Computed values

We ran PBEsol on NiAgCu2 [P2/m] (+2% biaxial strain in the (100) plane, other dimensions held) and found that its near-Fermi-level density of states (DOS, window half-width ≈ 0.2 eV) is 0.524 states/eV per atom, its average electron speed at the Fermi level is 4.977 10⁵ m/s, its elastic strain energy is 10.47 meV atom⁻¹ and its direction-averaged in-plane stress σ_ip (positive for tension) is 6.644 GPa.